Relaxed structures from a DFT study of Pt on Si's site near the interface of pseudomorphic Si0.75Ge0.25 on Si(001)

They can include metastable forms and reference structures, such as a clean host or a free molecule. Learned potentials proposed many of the starting structures, and made any amorphous part.

A periodic cell (Ge30PtSi209, charge -2), relaxed in HSE06:
240
Lattice="12.174 0 0 0 12.174 0 0 0 32.9198" pbc="T T T"
Si 7.912 0.597 0.684
Si 11.56 1.854 0.691
Si 3.036 3.029 0.711
Si 6.677 4.288 0.686
Ge 10.341 5.475 0.711
Si 1.827 6.683 0.706
Si 5.466 7.925 0.703
Ge 9.117 9.133 0.71
Ge 0.627 10.305 0.687
Si 4.268 11.562 0.713
Ge 0.013 0.025 2.086
Si 3.661 1.214 2.079
Ge 7.31 2.444 2.08
Si 10.968 3.634 2.104
Si 2.406 4.85 2.058
Si 6.106 6.111 2.052
Si 9.752 7.31 2.119
Si 1.231 8.477 2.107
Si 4.857 9.738 2.086
Si 8.47 10.979 2.085
Ge 4.249 5.5 3.438
Si 7.911 6.715 3.435
Si 1.867 0.611 3.466
Si 5.47 1.797 3.461
Si 9.164 3.032 3.477
Si 0.602 4.279 3.457
Si 11.582 7.896 3.476
Si 3.04 9.138 3.465
Si 6.67 10.356 3.46
Ge 10.305 11.57 3.498
Si 6.09 0.006 4.84
Si 3.614 7.324 4.842
Si 7.299 8.522 4.789
Si 10.977 9.711 4.83
Si 2.47 10.977 4.825
Si 9.721 1.249 4.896
Ge 1.211 2.438 4.866
Ge 4.871 3.629 4.878
Ge 8.536 4.884 4.854
Si 0.009 6.082 4.857
Si 7.888 0.647 6.224
Si 1.825 6.689 6.226
Ge 5.484 7.892 6.207
Ge 9.138 9.085 6.207
Ge 0.623 10.373 6.227
Si 4.263 11.623 6.202
Si 11.538 1.829 6.271
Si 3.028 3.057 6.284
Si 6.711 4.259 6.264
Si 10.388 5.471 6.253
Si 0.003 0.036 7.648
Si 3.654 1.235 7.616
Si 7.308 2.447 7.621
Si 10.968 3.657 7.636
Si 2.435 4.887 7.625
Si 6.088 6.06 7.626
Si 9.729 7.252 7.624
Si 1.214 8.504 7.589
Ge 4.886 9.795 7.606
Ge 8.546 10.986 7.62
Si 1.837 0.64 8.993
Si 5.472 1.871 8.972
Si 9.138 3.034 8.99
Si 0.62 4.277 9.002
Si 4.27 5.458 8.988
Si 7.911 6.652 8.979
Ge 11.56 7.923 9.013
Ge 3.01 9.153 9.011
Si 6.717 10.367 9.008
Si 10.383 11.587 9.035
Si 8.507 4.843 10.349
Ge 6.109 0.049 10.37
Si 9.741 1.23 10.377
Si 1.261 2.466 10.359
Si 4.876 3.662 10.379
Si 0.036 6.082 10.394
Ge 3.667 7.275 10.418
Ge 7.325 8.51 10.383
Si 10.959 9.774 10.422
Si 2.38 11 10.383
Si 6.712 4.255 11.741
Ge 10.329 5.518 11.747
Si 7.941 0.653 11.777
Ge 11.602 1.822 11.758
Si 3.054 3.075 11.752
Si 1.815 6.683 11.806
Si 5.51 7.88 11.805
Si 9.143 9.172 11.79
Si 0.613 10.355 11.78
Ge 4.227 11.591 11.771
Si 3.614 1.268 13.142
Si 7.331 2.467 13.144
Si 6.136 6.055 13.139
Si 1.245 8.536 13.136
Si 8.504 10.999 13.13
Ge 10.982 3.687 13.21
Si 2.459 4.872 13.158
Si 9.718 7.35 13.156
Ge 4.879 9.719 13.195
Si 0.015 12.155 13.167
Si 1.843 0.592 14.513
Ge 5.481 1.824 14.542
Si 4.315 5.456 14.488
Si 7.923 6.714 14.535
Ge 11.563 7.971 14.537
Si 10.317 11.598 14.475
Si 9.102 3.101 14.56
Si 0.669 4.311 14.574
Si 3.024 9.11 14.568
Si 6.737 10.361 14.56
Si 3.725 7.261 15.847
Ge 9.716 1.237 15.919
Ge 1.237 2.429 15.929
Si 4.886 3.682 15.931
Si 8.551 4.925 15.937
Si 7.337 8.531 15.919
Si 10.908 9.841 15.873
Si 2.376 10.944 15.898
Si 6.06 12.132 15.947
Ge 0.113 6.161 16.013
Si 0.544 10.313 17.221
Si 7.87 0.59 17.309
Si 11.556 1.845 17.333
Si 3.088 3.049 17.318
Si 6.718 4.284 17.286
Si 10.37 5.536 17.326
Si 5.501 7.908 17.253
Si 9.154 9.146 17.281
Si 4.212 11.5 17.281
Si 2.029 6.838 17.351
Si 3.65 1.179 18.638
Si 7.298 2.439 18.648
Si 2.471 4.908 18.633
Pt 1.159 8.551 18.612
Si 12.153 12.134 18.604
Si 10.957 3.689 18.661
Si 6.1 6.098 18.652
Si 9.805 7.371 18.699
Si 4.798 9.663 18.66
Si 8.498 10.942 18.659
Si 1.804 0.558 19.982
Si 5.472 1.801 20.003
Si 9.129 3.048 20.009
Si 0.626 4.308 20.001
Si 4.284 5.459 20.025
Si 7.937 6.712 20
Si 2.961 8.924 19.98
Si 6.654 10.313 19.993
Si 10.34 11.548 20.006
Si 11.622 8.029 20.082
Si 1.211 2.425 21.327
Si 2.404 10.85 21.299
Si 9.727 1.206 21.356
Si 4.876 3.626 21.369
Si 8.521 4.876 21.367
Si 12.153 6.13 21.372
Si 3.688 7.26 21.422
Si 7.29 8.512 21.379
Si 10.881 9.749 21.433
Si 6.071 12.142 21.358
Si 7.899 0.59 22.721
Si 11.562 1.82 22.71
Si 3.029 3.025 22.712
Si 6.698 4.248 22.728
Si 10.351 5.463 22.733
Si 1.82 6.674 22.733
Si 0.588 10.338 22.719
Si 4.219 11.524 22.685
Si 5.496 7.885 22.764
Si 9.077 9.14 22.776
Si 3.636 1.188 24.061
Si 7.299 2.417 24.083
Si 10.943 3.633 24.09
Si 2.424 4.849 24.086
Si 6.1 6.062 24.11
Si 9.726 7.291 24.09
Si 1.208 8.512 24.081
Si 4.858 9.73 24.082
Si 8.483 10.961 24.121
Si 12.17 12.167 24.077
Si 1.816 0.603 25.442
Si 5.46 1.808 25.43
Si 0.599 4.245 25.447
Si 4.253 5.461 25.444
Si 11.556 7.903 25.444
Si 3.031 9.123 25.441
Si 10.34 11.56 25.445
Si 9.124 3.019 25.451
Si 7.92 6.673 25.467
Si 6.662 10.35 25.467
Si 6.062 -0.001 26.82
Si 9.732 1.202 26.818
Si 1.212 2.426 26.81
Si 4.861 3.634 26.799
Si 8.522 4.845 26.819
Si 12.166 6.076 26.805
Si 3.644 7.295 26.797
Si 7.295 8.512 26.806
Si 10.949 9.731 26.803
Si 2.426 10.951 26.802
Si 7.898 0.599 28.171
Si 11.561 1.82 28.173
Si 3.039 3.037 28.168
Si 6.685 4.242 28.166
Si 10.346 5.461 28.172
Si 1.821 6.69 28.161
Si 5.469 7.9 28.16
Si 9.122 9.126 28.165
Si 0.602 10.342 28.162
Si 4.24 11.564 28.177
Si 3.641 1.217 29.538
Si 7.293 2.423 29.534
Si 10.957 3.644 29.541
Si 2.433 4.868 29.524
Si 6.072 6.074 29.521
Si 9.729 7.294 29.519
Si 1.216 8.518 29.522
Si 4.865 9.728 29.518
Si 8.513 10.951 29.53
Si 0 12.167 29.527
Si 1.819 0.605 30.896
Si 5.468 1.821 30.902
Si 9.12 3.034 30.89
Si 0.616 4.26 30.891
Si 4.252 5.475 30.895
Si 7.896 6.69 30.876
Si 11.559 7.903 30.871
Si 3.048 9.12 30.884
Si 6.683 10.342 30.885
Si 10.345 11.569 30.882
Si 8.491 4.864 32.233
Si 0.018 6.095 32.241
Si 7.27 8.509 32.237
Si 10.95 9.731 32.215
Si 2.472 10.956 32.237
Si 9.74 1.215 32.257
Si 1.217 2.435 32.256
Si 4.853 3.65 32.262
Si 3.647 7.301 32.263
Si 6.083 12.165 32.256

A periodic cell (Ge60PtSi419, charge +2), relaxed in HSE06:
480
Lattice="12.174 12.174 0 -12.174 12.174 0 0 0 32.9198" pbc="T T T"
Si -0.611 1.856 0.691
Ge -1.83 5.475 0.713
Si 1.829 6.684 0.706
Si -6.705 7.927 0.704
Si 5.468 7.927 0.704
Ge -3.053 9.135 0.712
Ge 9.119 9.135 0.712
Ge 0.63 10.307 0.688
Si -7.904 11.566 0.714
Si 4.269 11.565 0.714
Si -4.259 12.773 0.685
Si 7.914 12.773 0.685
Si -0.61 14.028 0.69
Si -9.137 15.206 0.709
Si 3.037 15.205 0.709
Si -5.495 16.462 0.687
Si 6.679 16.462 0.687
Ge -1.831 17.648 0.713
Si 1.83 18.857 0.707
Ge 0.63 22.482 0.69
Ge 0.013 0.026 2.086
Si -1.204 3.633 2.105
Si 2.405 4.85 2.058
Si -6.067 6.111 2.052
Si 6.106 6.111 2.052
Si -2.422 7.31 2.119
Si 1.231 8.478 2.107
Si -7.317 9.739 2.086
Si 4.856 9.739 2.086
Si -3.704 10.98 2.086
Si 8.469 10.98 2.086
Ge 0.013 12.199 2.086
Si -8.515 13.39 2.078
Si 3.659 13.389 2.078
Ge -4.864 14.618 2.081
Ge 7.31 14.618 2.081
Si -1.204 15.806 2.104
Si 2.406 17.023 2.058
Si -2.423 19.483 2.119
Si 1.231 20.652 2.107
Ge 4.248 5.497 3.437
Si -4.262 6.712 3.436
Ge 4.249 17.671 3.436
Si -4.264 18.885 3.435
Si -3.01 3.03 3.476
Si 0.603 4.276 3.459
Si -0.592 7.894 3.477
Si -9.134 9.137 3.465
Si 3.04 9.136 3.466
Si -5.504 10.354 3.46
Si 6.668 10.354 3.461
Ge -1.869 11.569 3.497
Ge 10.304 11.57 3.496
Si -10.309 12.786 3.466
Si 1.865 12.784 3.467
Si -6.705 13.971 3.46
Si 5.469 13.97 3.46
Si -3.01 15.203 3.477
Si 0.603 16.449 3.459
Si -0.592 20.067 3.476
Si 3.609 7.319 4.84
Si -4.878 8.518 4.788
Si 7.294 8.516 4.787
Si -1.199 9.709 4.828
Si -9.706 10.976 4.822
Si 2.468 10.975 4.824
Si -6.085 12.178 4.838
Si 6.088 12.177 4.839
Si 3.611 19.494 4.839
Si -1.2 21.883 4.826
Ge 1.209 2.436 4.87
Ge -3.64 4.88 4.853
Si 0.005 6.077 4.857
Si -2.454 13.419 4.895
Si 9.719 13.42 4.895
Ge 1.21 14.608 4.87
Ge -7.305 15.8 4.877
Ge 4.87 15.8 4.876
Ge -3.641 17.053 4.853
Si 0.005 18.251 4.855
Si 1.822 6.682 6.226
Ge -6.693 7.883 6.203
Ge 5.479 7.882 6.206
Ge -3.038 9.079 6.204
Ge 0.621 10.369 6.224
Si -7.912 11.619 6.199
Si 4.261 11.618 6.201
Si -4.288 12.817 6.224
Si 7.885 12.817 6.223
Si 1.823 18.855 6.223
Ge -3.039 21.252 6.2
Ge 0.62 22.544 6.221
Si -0.642 1.827 6.273
Si 3.03 3.05 6.286
Si -1.789 5.464 6.254
Si -0.64 14 6.273
Si 3.031 15.223 6.287
Si -5.466 16.427 6.264
Si 6.708 16.426 6.264
Si -1.79 17.638 6.252
Si -0.001 0.03 7.643
Si -1.216 3.651 7.643
Si 2.429 4.878 7.626
Si -2.451 7.246 7.62
Si 1.209 8.498 7.583
Ge -7.29 9.788 7.596
Ge 4.881 9.787 7.599
Ge -3.632 10.979 7.615
Ge 8.54 10.977 7.611
Si 0 12.205 7.646
Si -8.517 13.4 7.619
Si 3.657 13.4 7.623
Si -4.87 14.614 7.621
Si 7.304 14.614 7.622
Si -1.216 15.825 7.639
Si 2.429 17.052 7.623
Si -6.096 18.224 7.628
Si 6.081 18.225 7.625
Si -2.453 19.42 7.617
Si 1.209 20.672 7.579
Si 0.614 4.266 9.004
Si 4.26 5.441 8.993
Si -4.27 6.646 8.975
Ge -0.619 7.916 9.005
Ge 3.006 9.144 9.002
Si -5.462 10.356 9.002
Si 6.712 10.357 9.001
Si -1.795 11.579 9.03
Si 10.376 11.577 9.023
Si -10.34 12.806 8.988
Si 1.834 12.806 8.992
Si -6.698 14.03 8.981
Si 5.479 14.029 8.984
Si -3.048 15.204 8.997
Si 9.124 15.204 9
Si 0.614 16.441 8.999
Si 4.262 17.616 8.987
Si -4.27 18.821 8.975
Ge -0.62 20.09 9
Ge 3.007 21.318 8.996
Si 1.257 2.452 10.36
Si -3.691 4.843 10.358
Si 0.028 6.076 10.386
Ge 3.658 7.267 10.411
Ge -4.855 8.502 10.376
Ge 7.313 8.502 10.376
Si -1.221 9.763 10.415
Si -9.797 10.988 10.368
Si 2.374 10.989 10.375
Ge -6.053 12.204 10.376
Ge 6.12 12.2 10.382
Si -2.442 13.391 10.373
Si 9.731 13.385 10.369
Si 1.254 14.631 10.36
Si -7.309 15.815 10.387
Si 4.867 15.82 10.384
Si -3.692 17.015 10.353
Si 0.026 18.25 10.38
Ge 3.661 19.442 10.404
Si -1.223 21.937 10.408
Ge -0.583 1.799 11.744
Ge -1.855 5.509 11.735
Ge -1.855 17.684 11.731
Si 3.042 3.052 11.766
Si 1.809 6.672 11.797
Si -6.674 7.869 11.793
Si 5.499 7.873 11.798
Si -3.036 9.16 11.782
Si 9.136 9.165 11.777
Si 0.608 10.343 11.772
Ge -7.954 11.58 11.758
Ge 4.22 11.58 11.763
Si -4.221 12.803 11.791
Si 7.957 12.803 11.795
Ge -0.578 13.974 11.752
Si 3.045 15.228 11.76
Si -5.488 16.431 11.755
Si 6.684 16.43 11.758
Si 1.809 18.846 11.787
Si 0.607 22.518 11.762
Si -2.476 7.337 13.142
Si 1.24 8.525 13.127
Si -4.851 14.63 13.125
Si 7.323 14.628 13.13
Si 2.448 17.044 13.149
Si -2.489 19.511 13.133
Si 1.24 20.699 13.112
Ge -1.216 3.658 13.178
Si 2.45 4.863 13.152
Ge -7.285 9.714 13.175
Ge 4.877 9.713 13.185
Si -3.643 10.971 13.155
Si 8.53 10.965 13.161
Si 0.008 12.134 13.167
Si -8.56 13.407 13.155
Si 3.607 13.418 13.15
Ge -1.223 15.844 13.184
Si -6.08 18.236 13.16
Si 6.096 18.241 13.165
Si 0.013 24.303 13.162
Si 0.649 4.259 14.524
Si 4.263 5.481 14.53
Si -4.265 6.698 14.53
Ge -0.62 7.945 14.513
Si -1.822 11.552 14.521
Si 10.361 11.564 14.521
Si -10.357 12.748 14.525
Si 1.827 12.745 14.519
Ge -6.696 14.008 14.528
Ge 5.474 14.004 14.526
Si -3.085 15.247 14.543
Si 9.094 15.249 14.539
Si 0.661 16.428 14.528
Si 4.259 17.643 14.531
Si -4.271 18.879 14.53
Ge -0.622 20.123 14.491
Si 3.018 21.278 14.537
Si 3.017 9.107 14.556
Si -5.441 10.357 14.553
Si 6.728 10.363 14.554
Ge 1.236 2.418 15.924
Si -3.658 4.886 15.912
Ge 0.022 6.071 15.933
Si 3.656 7.296 15.908
Si -4.852 8.522 15.9
Si 7.304 8.525 15.901
Si -1.229 9.77 15.927
Si -9.72 10.925 15.907
Si 2.428 10.943 15.906
Si -6.083 12.154 15.92
Si 6.079 12.155 15.927
Ge -2.459 13.392 15.911
Ge 9.714 13.392 15.915
Ge 1.225 14.589 15.926
Si -7.301 15.859 15.922
Si 4.875 15.858 15.927
Si -3.671 17.063 15.905
Ge -0.009 18.265 15.933
Si 3.67 19.491 15.906
Si -1.239 21.921 15.929
Si -0.615 1.823 17.305
Si -1.844 5.456 17.295
Si 1.866 6.704 17.311
Si -6.678 7.91 17.267
Si 5.479 7.925 17.267
Si -3.042 9.123 17.281
Si 9.114 9.138 17.282
Si 0.604 10.356 17.28
Si -7.917 11.568 17.273
Si 4.245 11.562 17.272
Si -4.296 12.767 17.309
Si 7.873 12.772 17.307
Si -0.623 13.995 17.319
Si -9.093 15.234 17.303
Si 3.075 15.231 17.292
Si 6.702 16.446 17.28
Si -5.478 16.451 17.282
Si -1.858 17.626 17.301
Si 1.869 18.865 17.304
Si 0.601 22.541 17.273
Si -6.078 6.092 18.643
Si 6.093 6.104 18.637
Si -2.43 7.298 18.646
Si 1.222 8.532 18.646
Si -7.31 9.734 18.611
Si 4.861 9.742 18.641
Si -3.669 10.94 18.647
Si -8.508 13.394 18.644
Si -4.878 14.616 18.644
Si 7.296 14.616 18.649
Si -2.435 19.481 18.62
Pt 1.218 20.701 18.645
Si -1.22 3.644 18.67
Si 2.451 4.874 18.663
Si 8.504 10.952 18.655
Si -0.008 12.166 18.657
Si 3.654 13.392 18.652
Si -1.233 15.818 18.665
Si 2.443 17.042 18.692
Si 0 24.342 18.685
Si 0.614 4.267 20.012
Si 4.276 5.488 20.018
Si -4.256 6.697 20.008
Si -0.604 7.911 20.003
Si -9.122 9.135 20.015
Si 3.042 9.137 20.01
Si -5.492 10.338 20.021
Si 6.681 10.346 20.011
Si -1.84 11.554 20.012
Si 10.329 11.567 20.011
Si -10.337 12.799 20.007
Si 1.823 12.782 20.008
Si -6.693 14.004 20.014
Si 5.477 13.999 20.013
Si -3.057 15.208 20.017
Si 9.122 15.214 20.015
Si 0.599 16.425 20.013
Si 4.283 17.65 20.016
Si -4.26 18.877 20.019
Si -0.62 20.083 20.015
Si 1.217 2.444 21.375
Si -3.654 4.87 21.372
Si 0.002 6.091 21.371
Si 3.653 7.311 21.37
Si -4.873 8.515 21.371
Si 7.3 8.527 21.371
Si -1.221 9.732 21.368
Si -9.762 10.97 21.368
Si 2.435 10.96 21.372
Si -6.089 12.174 21.367
Si 6.085 12.174 21.373
Si -2.443 13.382 21.371
Si 9.733 13.394 21.378
Si 1.216 14.601 21.375
Si -7.3 15.831 21.372
Si 4.872 15.819 21.38
Si -3.655 17.043 21.366
Si 0.025 18.253 21.371
Si 3.638 19.457 21.372
Si -1.205 21.935 21.37
Si -0.609 1.827 22.73
Si 3.045 3.05 22.73
Si -1.825 5.478 22.728
Si 1.827 6.699 22.731
Si -6.696 7.922 22.732
Si 5.475 7.914 22.735
Si -3.045 9.128 22.732
Si 0.605 10.348 22.727
Si -7.906 11.56 22.728
Si 4.258 11.569 22.732
Si -4.263 12.775 22.734
Si 7.91 12.78 22.733
Si -0.615 13.996 22.729
Si 3.039 15.219 22.731
Si -5.478 16.436 22.735
Si 6.698 16.433 22.733
Si -1.837 17.66 22.727
Si 1.825 18.873 22.748
Si -3.048 21.294 22.73
Si 0.608 22.523 22.745
Si -0.003 0.009 24.098
Si -1.218 3.654 24.09
Si 2.433 4.874 24.091
Si 6.087 6.088 24.091
Si -2.437 7.301 24.089
Si 1.216 8.524 24.089
Si -7.31 9.739 24.093
Si 4.87 9.743 24.09
Si -3.654 10.952 24.093
Si 8.529 10.959 24.09
Si -0.003 12.172 24.09
Si -8.531 13.392 24.084
Si 3.65 13.393 24.092
Si -4.87 14.606 24.088
Si 7.304 14.607 24.094
Si -1.212 15.827 24.084
Si 2.434 17.038 24.099
Si 6.077 18.256 24.088
Si -2.431 19.479 24.094
Si 1.216 20.699 24.103
Si 4.26 5.478 25.45
Si -4.265 6.697 25.447
Si -0.611 7.914 25.449
Si 3.042 9.133 25.448
Si 6.697 10.343 25.448
Si 1.822 12.785 25.45
Si -6.697 13.995 25.444
Si 5.476 13.999 25.45
Si -3.045 15.219 25.446
Si -3.044 3.042 25.451
Si 0.608 4.264 25.45
Si -9.131 9.133 25.458
Si -5.479 10.346 25.452
Si -1.828 11.566 25.453
Si 10.348 11.567 25.457
Si -10.348 12.786 25.453
Si 0.604 16.437 25.454
Si 4.259 17.652 25.454
Si -4.262 18.867 25.452
Si -0.611 20.088 25.459
Si 1.217 2.44 26.812
Si -3.659 4.866 26.808
Si -0.004 6.089 26.811
Si 3.65 7.306 26.805
Si -4.871 8.519 26.809
Si 7.307 8.521 26.81
Si -1.218 9.739 26.811
Si -9.74 10.962 26.813
Si 2.435 10.959 26.807
Si -6.092 12.173 26.809
Si 6.088 12.173 26.807
Si -2.434 13.394 26.811
Si 9.738 13.395 26.817
Si 1.216 14.61 26.812
Si -7.307 15.823 26.804
Si 4.869 15.823 26.811
Si -3.654 17.04 26.81
Si -0.003 18.26 26.816
Si 3.65 19.478 26.811
Si -1.218 21.916 26.817
Si -0.607 1.83 28.174
Si 3.045 3.046 28.17
Si -1.832 5.476 28.167
Si 1.826 6.699 28.167
Si -6.696 7.91 28.167
Si 5.478 7.909 28.163
Si -3.045 9.133 28.17
Si 9.129 9.132 28.174
Si 0.61 10.349 28.167
Si -7.915 11.568 28.174
Si 4.26 11.565 28.169
Si -4.265 12.784 28.167
Si 7.909 12.783 28.171
Si -0.609 14.004 28.174
Si 3.044 15.219 28.17
Si -5.483 16.429 28.168
Si 6.691 16.431 28.172
Si -1.831 17.647 28.172
Si 1.826 18.872 28.172
Si 0.611 22.524 28.172
Si 0.004 0.003 29.53
Si -1.22 3.655 29.536
Si 2.436 4.874 29.526
Si 6.077 6.082 29.524
Si -2.442 7.301 29.524
Si 1.221 8.525 29.527
Si -7.302 9.735 29.523
Si 4.873 9.735 29.521
Si -3.654 10.961 29.529
Si 8.52 10.96 29.533
Si 0.005 12.175 29.527
Si -8.522 13.396 29.534
Si 3.653 13.394 29.531
Si -4.876 14.605 29.532
Si 7.298 14.605 29.534
Si -1.219 15.827 29.539
Si 2.436 17.046 29.529
Si 6.078 18.257 29.529
Si -2.442 19.474 29.527
Si 1.221 20.699 29.531
Si 0.615 4.266 30.889
Si 4.255 5.48 30.896
Si -4.272 6.697 30.882
Si -0.611 7.908 30.875
Si -9.12 9.126 30.889
Si 3.054 9.125 30.887
Si 6.69 10.349 30.887
Si -5.483 10.351 30.887
Si -1.823 11.574 30.883
Si 10.351 11.574 30.886
Si -10.346 12.784 30.894
Si 1.828 12.783 30.892
Si -6.7 14.002 30.901
Si 5.473 14.001 30.901
Si -3.051 15.212 30.892
Si 9.124 15.213 30.892
Si 0.616 16.438 30.891
Si 4.255 17.654 30.899
Si -4.274 18.869 30.882
Si -0.611 20.081 30.878
Si -3.68 4.867 32.236
Si 0.019 6.098 32.242
Si -4.9 8.516 32.239
Si 7.273 8.514 32.239
Si -1.221 9.735 32.217
Si -9.699 10.961 32.239
Si 2.475 10.96 32.237
Si -3.681 17.04 32.236
Si 0.019 18.271 32.244
Si -1.222 21.909 32.218
Si 1.219 2.439 32.252
Si 3.649 7.304 32.264
Si -6.088 12.171 32.257
Si 6.085 12.171 32.257
Si -2.432 13.392 32.257
Si 9.742 13.393 32.258
Si 1.22 14.611 32.252
Si -7.318 15.828 32.262
Si 4.856 15.827 32.263
Si 3.65 19.478 32.266
